a-InGaZnO4 at a low density of 5.24 g/cm³, Zn atom (bonded to 3 O at 1.84 to 1.95 Å), pristine structure from quench run 5 by HSE06 on r2SCAN geometries (remark: such values missed their lab check; a learned potential made the glass) -> zinc-67 quadrupolar coupling C_Q 52.1 MHz